compound; symmetry; system; functional; result
Zr2Pt2GeC; R3m; -; hybrid DFT (HSE06); calculated smallest valence-to-conduction band gap at the same k-point 0.752 eV
ordered Mg0.5Cd0.5Te; I-42d, #122; -; DFT-PBEsol; static k value 9.5
V3Cr5; P4/mmm; -; AM05; electronic DOS in a window of about ±0.2 eV centered on the Fermi energy 0.602 states/eV per atom
thallium bismuth chloride (TlBiCl6); P312, #149; -; SevenNet-0+D3(BJ) (machine-learned potential); formation energy per atom -1.00 eV atom⁻¹
ordered Mg0.5Zn0.5Se; I-42d, #122; -; hybrid DFT (HSE06); calculated smallest valence-to-conduction band gap at the same k-point 3.030 eV
La2Y2GePTe2; P2/m; -; WC; mean atomic volume 28.4 Å³ per atom
GePb5C2; Pmm2; -; DFT (r2SCAN); "calculated density 8.957 g/cm3; average distance from each atom to its closest neighbor 2.538 Å; a-axis length 3.651 Å; b 3.666 Å; lattice parameter c 15.69 Å; mean distance between the Pb site and its first-shell neighbors 2.818 Å"
strontium lead fluoride (SrPbF6); P312, #149; at the lattice parameters of SrSnF6; DFT-PBEsol; "lowest zone-center optical phonon frequency (negative if imaginary) 50.22 cm⁻¹; ε∞ (isotropic average) 2.295; long-wavelength refractive index n∞ averaged over polarisation directions 1.515; signed birefringence (nε − nω) 0.024"
silver manganese gallium telluride (AgMn2GaTe4); I-42m, #121; -; DFT (r2SCAN); formation energy per atom -0.47 eV atom⁻¹
Nb2Si; I4/mcm; -; DFT (r2SCAN); "electronic DOS in a window of about ±0.2 eV centered on the Fermi energy 0.643 states/eV per atom; direction-averaged ωp 3.221 eV; ħω_p,ab 2.757 eV; ωp ∥ c 3.991 eV; orientation-averaged ρλ product 18.59 10⁻¹⁶ Ω m²; ab-plane ρ × λ 23.03 10⁻¹⁶ Ω m²"
ZnIn2GeN4; Pm, #6; at the lattice parameters of In2ZnSnN4; hybrid DFT (HSE06); calculated energy gap 0.77 eV
lanthanum gold aluminum silicide (LaAuAlSi2); I4mm, #107; -; BLYP; formation energy per atom -0.44 eV atom⁻¹
PdAu2Sn4 intermetallic; R-3m, #166; +2% strain applied along the [0001] axis; HISS+SOC; "electronic DOS in a window of about ±0.2 eV centered on the Fermi energy 0.349 states/eV per atom; strain-induced change in total energy 2.455 meV per atom; σ_uniaxial (tensile > 0) 1.806 GPa"
SiTe2; I-42d, #122; -; DFT-PBEsol; "lowest zone-center optical phonon frequency (negative if imaginary) 40.71 cm⁻¹; Tr(κL)/3 at 300 K 1.538 W/mK; κL (⊥ c, 300 K) 1.355 W/mK; lattice thermal conductivity in the c direction at 300 K 1.905 W/mK; average lattice thermal conductivity of the isotopically pure crystal at 300 K 1.573 W/mK"
Ga2Cs2SeTe3; C2, #5; -; DFT-PBEsol; me* 0.34 m0
KHBr2; R-3m; -3.6% uniaxial strain along [1-100]; DFT (r2SCAN); "strain-induced change in total energy 0.103 meV per atom; σ_uniaxial (tensile > 0) -0.010 GPa"